Simulation summary

lithium bismuth sulfide LiBiS2 (I4_1/amd); r2SCAN meta-GGA; cell volume per atom: 21.6 Å^3/atom
Ba10AgAuV6O24 (P-3); r²SCAN+U; cell volume per atom: 18.2 Å^3/atom